First-principles data

crystal	symmetry	functional	remark	E_f [eV per atom]
orthorhombic BaZrF6	Cmme, No. 67	SCAN+rVV10	-	-4.23
rhombohedral Pd2Ag3	R-3m, No. 166	PET-OMat-S (machine-learned potential)	-	-0.06
orthorhombic CaYPtGa	Amm2, No. 38	GGA-PBEsol	-	-0.80
monoclinic Ag2CdGeTe2Se2	C2, No. 5	r²SCAN	-	-0.28
trigonal Ti6In2O	P-3m1, No. 164	LDA	-	-0.91
orthorhombic Mo2AlRh	Pmm2, No. 25	RPA@r2SCAN	doubtful: it includes the strain energy of another functional's geometry	-0.16
CuPbSeTe	Amm2	r2SCAN+rVV10	-	-0.20
rhombohedral Ti2YS	R3m, No. 160	r²SCAN	-	-0.66
monoclinic Ti2IClBr4	Pm, No. 6	rVV10	-	-1.51
rhombohedral Zn2AlIn3O8	R-3m, No. 166	AM05	doubtful: it includes the strain energy of another functional's geometry	-1.72
orthorhombic MgGe2O5	Cmcm, No. 63	rSCAN	doubtful: it includes the strain energy of another functional's geometry	-2.13
rhombohedral Mg3CdSe4	R-3m, No. 166	GGA-PBEsol	-	-1.05
tetragonal La2Co2AlSi	P4mm, No. 99	LDA	doubtful: it includes the strain energy of another functional's geometry	-0.54
tetragonal YGa3Al2N6	P-4m2, No. 115	PET-OMAD-S (machine-learned potential)	-	-0.97
orthorhombic MoZr2N	Immm, No. 71	optPBE-vdW	-	-0.71
trigonal Hf2N2Se	P-3m1, No. 164	r²SCAN	-	-1.88
TiAg2	P4/nmm	optB88-vdW	doubtful: it includes the strain energy of another functional's geometry	-0.03
rhombohedral NaLi2P	R3m, No. 160	r²SCAN	-	-0.65
Heusler NbRu2Al	-	RPA@r2SCAN	doubtful: it includes the strain energy of another functional's geometry	-0.69
Mn3Mg2STe4	R3m	r²SCAN	not the ground state	-0.83
Ta3Cr2	R-3m	RPA@r2SCAN	-	0.01
triclinic Ag2Zn2AlGaS6	P1, No. 1	PET-MAD-S 1.6 (machine-learned potential)	-	-0.85
cubic LiYRhSb	F-43m, No. 216	GGA-PBEsol	-	-0.87
orthorhombic ZrB	Cmcm, No. 63	r2SCAN-L	-	-0.69